Simulation summary

PBEsol gives Li3Sc3Ag3Al2Ga (space group Imm2) (-1% biaxial strain in the (001) plane) a computed band gap of 0.00 eV.